Crystal  Space group  System  Method  Remark  Result
O interstitial at SiO2/polar Al0.25Ga0.75N interfaces  -  2.4 Å into the Al0.25Ga0.75N from interface 2, the N face, (000-1), of Al0.25Ga0.75N against SiO2, bonded to 2 Al + 2 Ga at charge +2, bonded to 2 Al + 1 Ga at charge -2, Fermi level at the VBM of Al0.25Ga0.75N, against O2 molecules  DFT (r2SCAN)  one site in one model; includes a wider rearrangement of the stack; not converged with the cell's size; an unsure charge correction; not checked against measurements  E_form(q = -2) 4.06 eV
reaction Ru(C2H5)Cp(CO)2* → Ru(CH3CH)Cp(CO)2* + H* on Ru(10-11)  -  -  harmonic transition-state theory on rev-vdW-DF2  this method missed its lab check on barriers; an adsorbate's ring lies on the surface, and has nearly left its metal; the barrier may be far too high, as the path may not begin at the reactant's lowest pose  log10 of the reverse reaction rate per site in s⁻¹ at unit coverages and 300 °C -3.5
Ta  P42/mnm, #136  H at a vacancy trap site, the lowest of the inequivalent Ta sites, H next to 4 Ta, including the vacancy's formation, H taken from H2 gas  PBEsol on rescaled r²SCAN geometries  not checked against measurements  solution energy E_sol excluding zero-point energy 2.12 eV; E_sol incl. r2SCAN ZPE 2.16 eV
monoclinic ZrO2  -  Y_Zr–F_O, charge -1, spin 1/2, on the O site with 3 Zr at a mean 2.09 Å, about C1 symmetry, nucleus: O with 4 Zr at 2.14 to 2.30 Å, 2.14 Å from the atom with the most spin  hybrid DFT (HSE06)  -  ¹⁷O A-tensor eigenvalue of smallest magnitude 5.73 MHz; ¹⁷O HFC principal value A_ii (second largest in magnitude) 7.78 MHz; largest-magnitude principal value of the ¹⁷O hyperfine tensor -13.0 MHz; core-polarization contribution to the ¹⁷O isotropic hyperfine coupling constant 3.35 MHz
bare Si0.5Ge0.5(100), with buckled dimers (p(2×2))  -  Si atom (in SiH3; bonded to 3 H, and to Ge of the surface) of reacted trisilylamine (split into SiH3 (on Ge) and H6NSi2 (on Si)), coverage 0.82 per nm²  r²SCAN+rVV10  one random arrangement of the alloy; other products may be lower  d_min(Si–H) 1.48 Å; largest bond length d(Si–H) 1.49 Å; d(Si–Ge_surf) 2.38 Å; perpendicular height above the outermost heavy atom of the adsorbate-free substrate 1.7 Å
gaseous GaMe2(SMe)  -  name: (methanethiolato)dimethylgallium  G0W0@ωB97X-D3(BJ)//ωB97X-D3(BJ)  -  vertical ionization energy from occupied level 1 (counted from the HOMO, degenerate levels as one) 9.0 eV
α-quartz SiO2  -  P_Si–B_Si, net spin 0 μB at charge 0 and 1 μB at charge -1, in a metastable form at charge 0  DFT (r2SCAN)  one charge is never the lowest (negative U); from an extrapolated curve; such barriers missed their lab check, and real ones can be far lower  height of the crossing point above the initial-state minimum in the configuration coordinate diagram, electron capture at q = 0 0.91 eV; Marcus barrier for conduction-band electron capture by the 0 charge state 0.82 eV; E_b (Marcus), hole capture, q = -1 0.61 eV
Li and Zr co-doped wurtzite GaN (8.33% and 16.7% of cation sites, respectively)  -  stress-free, one quasi-random Ga36Zr8Li4N48 cell, single domain  r²SCAN+rVV10  not checked against measurements  stiffness coefficient C11 280 GPa; stiffness coefficient C12 126 GPa; stiffness coefficient C13 105 GPa; stiffness coefficient C33 248 GPa; stiffness coefficient C44 75 GPa
gas-phase dissociation S(NEtMe)2 → S(NEtMe) + NEtMe  -  -  r²SCAN-D4//ωB97X-D3(BJ)  not checked against measurements  dissociation energy at 0 K 1.73 eV
aqueous cleavage of the Si-O bond of Si(OH)2-O in the ring Si(OH)2O(SiH2O)4 (a cluster model of SiO2) by HF2⁻ with NH4⁺  -  3 further explicit waters, etchant at 1 mol/L, its parts already together, associative path  ωB97M-V/SMD//B3LYP-D4  this method missed its lab check; the change with temperature is unreliable  largest free energy barrier at 80 °C measured from the reactants or any preceding minimum 51.3 kJ mol⁻¹; log10 of the Eyring rate constant per bond (s⁻¹) at 80 °C and 1 M preassociated etchant 5.3
ferroelectric orthorhombic HfO2  -  Ta_Hf–Si_Hf, charge -2, spin 1/2, about C1 symmetry, nucleus: O with 2 Hf at 2.01 to 2.21 Å and 1 Ta at 2.09 Å, 2.09 Å from the atom with the most spin  r²SCAN on HSE06 geometries  the electron may be partly the host's own  net spin within the atom's Voronoi cell 0.031 electrons
GaAlAs2 (space group P-4m2) in which Cd replaces 6.25% of the Al atoms (6.8×10²⁰ cm⁻³)  -  ordered alloy, periodic array of neutral dopants, at the undoped r2SCAN lattice, no spin-orbit coupling  LAK on r²SCAN geometries  not checked against measurements  doping-induced shift of the lowest VBM-derived level -0.565 eV; spectral weight carried by the lowest component of the split valence band maximum 10 %; doping-induced shift of the second-lowest VBM-derived level 0.133 eV; second-lowest-sublevel spectral weight of the split valence band edge E_v 88 %
amorphous In-Zn mixed oxide with a molar In-to-Zn ratio of 1:1  -  O atom (bonded to 2 In and 2 Zn; 2.93 Å from the defect) at interstitial H (charge -1; as a hydroxyl; nearest metals Zn at 2.5 Å, Zn at 2.7 Å, In at 2.8 Å, In at 2.8 Å and In at 3.0 Å)  DFT (r2SCAN)  not checked against measurements; a learned potential made the glass; it may ionize in a larger cell; metals trap two of the electrons, and in HSE06 such forms are almost never as stable as charge +1; without the cell's charged background, about 0.2 eV higher per unit of positive charge; with the core hole its sign may differ  O 1s binding energy shift in the initial-state approximation, relative to the O mean in the pristine film -0.28 eV; defect-induced initial-state shift in the O 1s binding energy of the same atom -0.27 eV
α-Ga2O3 (R-3c) with Hf on 3.12% of the Ga sites (1.3×10²¹ cm⁻³)  -  periodic array of neutral dopants, at the undoped r2SCAN lattice, no spin-orbit coupling  HSE06 on r²SCAN geometries  this method missed its lab check  optical effective mass of the undoped host in the rigid-band approximation at the same electron concentration 0.422 m_e; rigid-band unscreened plasma energy of the pristine host at equal electron density 2.06 eV
hollow-site C adatom dangling bond backed by three Si near the SiO2/4H-SiC interface on the polar faces (model 3)  -  0.5 Å into the amorphous SiO2 from interface 1, the Si face, (0001), of 4H-SiC against SiO2, total charge 0, reaction: C• + H2 → C-H + H  hybrid DFT (HSE06)  one path at one site in one model; the products have a lower arrangement; this method missed its lab check  activation energy for the reverse reaction, E_a,r 0.44 eV
GaAs  F-43m, #216  ordered Mn-for-Ga substitution (1 per 8 Ga sites), neutral Ga7MnAs8 cell of symmetry F-43m, in shear on (111) along [11-2], other stresses relaxed  DFT (r2SCAN)  -  true shear stress τ at γ = 1.4% 0.41 GPa; true shear stress τ at γ = 3.5% 0.96 GPa; true shear stress τ at γ = 7% 1.80 GPa; true shear stress τ at γ = 10.5% 2.56 GPa; true shear stress τ at γ = 14% 3.27 GPa; true shear stress τ at γ = 17.5% 3.89 GPa
amorphous InGaZnO4 (a-InGaZnO4)  -  O atom (bonded to 1 In, 1 Ga and 1 Zn; 3.99 Å from the defect) at an O vacancy holding one H (charge -1; as H on metal; the missing O was bonded to 2 In, 1 Ga and 1 Zn; nearest metals In at 1.8 Å, Zn at 1.9 Å, Ga at 2.3 Å, In at 2.6 Å and Zn at 3.0 Å)  DFT (r2SCAN)  such values missed their lab check; a learned potential made the glass; it may ionize in a larger cell; metals trap two of the electrons, and in HSE06 such forms are almost never as stable as charge +1  nuclear quadrupole coupling constant C_Q of ¹⁷O 4.31 MHz; quadrupolar asymmetry parameter η_Q 0.78
bare (1-102) surface of α-Al2O3  -  etch step CF3I(g) → CF3 (on 1 Al and 1 O) + I (on 2 Al) (CF3I breaking its C-I bond), 1.22 nm² cell  RPBE//r²SCAN+rVV10  not checked against measurements  adsorption energy of the pre-reaction complex (negative if exothermic) 0.20 eV; product energy relative to the separated reactants -0.74 eV
pristine Ir(111)  -  surface Ir atom (bonded to H and 9 Ir; level with the adsorbate-free surface's top heavy atom) beside intact adsorbed SiH2(NEt2)2, coverage 0.63 per nm²  r²SCAN+rVV10  at best metastable, as a reacted form is lower  length of the Ir–H bond 1.89 Å; shortest Ir–Ir bond length 2.69 Å; longest Ir–Ir bond length 2.73 Å
bare Cu(111) surface  -  reaction NMe2* + H* → HNMe2 (ligand's removal by adsorbed hydrogen; following HNMe2 → NMe2* + H*), 0.88 nm² cell  rev-vdW-DF2//r²SCAN+rVV10  not checked against measurements  E_a from the start of the path 0.86 eV; energy barrier of the reverse surface reaction, from adsorbed products 1.60 eV
4H-SiC  P63mc  Ti on Si's site next to interstitial O, 4H polytype, charge -2, on the Si site with 4 C at 1.88 to 1.89 Å, atom: O with 3 Si at 1.77 to 1.80 Å, 1 Ti at 1.90 Å and 3 C at 2.29 to 2.31 Å, part of the defect  DFT (r2SCAN)  -  ground-state Bader charge of O -1.60 e
c-Si  -  Fe_Si  DFT (r2SCAN)  may be far off, from a poor partition  Bader charge of the Fe atom in charge state +1 0.16 e
hydroxylated hexagonal La2O3(0001) surface at a coverage of 10.0 OH nm⁻²  -  surface O atom (bonded to H and 3 La, and to Mo of the adsorbate; donating an H bond to Cl; 0.1 Å below the adsorbate-free surface's top heavy atom) beside intact adsorbed MoO2Cl2, coverage 0.83 per nm²  PBEsol ΔSCF on r²SCAN+rVV10 geometries  its lab check passed, but had no case like this; one of several forms of this termination; the surface is metastable, as it has a lower form; partly dissociated, with a bond stretched by over 18%; the substrate's O line converged slowly; a bond of the surface opens; a little less sure, as it converged slowly  O 1s CLS relative to the substrate component 2.20 eV
amorphous phase of In-Ga-Zn-O with 3:1:1 cation stoichiometry  -  O atom (bonded to 2 Ga and 1 Zn; 2.70 Å from the defect) at interstitial H (charge -1; as a hydroxyl; nearest metals Ga at 2.4 Å, Ga at 2.4 Å, In at 3.0 Å, In at 3.0 Å and Zn at 3.3 Å)  LAK on r²SCAN geometries  such values missed their lab check; a learned potential made the glass; metals trap two of the electrons, and in HSE06 such forms are almost never as stable as charge +1; includes a lasting rearrangement of the glass  nuclear quadrupole coupling constant C_Q of ¹⁷O 5.39 MHz